{"formula": "a-InGaZnO₄ (6.9 OH/nm²)", "case": "O atom (in C8H19N2OW; bonded to H and W; accepting an H bond from O) of the adsorbed product of the step O-W(NtBu)2(NMe2)* + H2O → O-W(NtBu)2(OH)* + HNMe2 (earlier: W(NtBu)2(NMe2)2 binds at O-H and loses NMe2 as HNMe2), surface coverage 0.86 nm⁻²", "xc": "r2SCAN+rVV10", "remark": "one small patch, and a learned potential made the glass; the surface is metastable, as it has a lower form; the product may have lower forms", "bond length O-H [Å]": 0.96, "bond length O-W [Å]": 1.99, "hydrogen-bond length from H to its acceptor (accepted from O) [Å]": 1.73, "height above the adsorbate-free surface's top heavy atom [Å]": -0.3}
{"formula": "α-cristobalite SiO₂(101) slab with single (Q3) silanols at a coverage of 4.9 nm⁻²", "case": "surface O atom (bonded to H and Si, and to W of the adsorbate; donating an H bond to O; 0.2 Å below the adsorbate-free surface's top heavy atom) beside intact adsorbed WCl5, surface coverage 0.61 nm⁻²", "xc": "r2SCAN+rVV10", "bond length O-H [Å]": 0.99, "bond length O-Si [Å]": 1.68, "bond length O-W (to the adsorbate) [Å]": 2.24, "hydrogen-bond length from H to its acceptor (donated to O) [Å]": 1.98}